Simulation summary

Crystal; Symmetry; Case; Theory; Calculated band gap Eg [eV]
AgBO₂ (silver metaborate); C2/c; (001)-oriented surface, 3.8 Å film; r2SCAN; 3.07